DFT results

- ZrCuSn in P31m, #157, neutral copper self-interstitial (Cu(i)), simulation box of 27 atoms: DFT-HSE06 density of states within about 0.4 eV of the Fermi energy 0.376 states/eV per atom
- TaMoAs4 in Cm, #8: BEEF-vdW density of states within about 0.4 eV of the Fermi energy 0.456 states/eV per atom
- Ca3Ni2Zn2Sb4 in P-3m1, #164: optPBE-vdW density of states within about 0.4 eV of the Fermi energy 0.552 states/eV per atom
- La3LuCr4C2Si4 in Amm2, #38: DFT-HSE06 density of states within about 0.4 eV of the Fermi energy 0.401 states/eV per atom, ΔE_mix vs. I4/mmm La2Cr2CSi2 and I4/mmm Lu2Cr2CSi2 15.69 meV/atom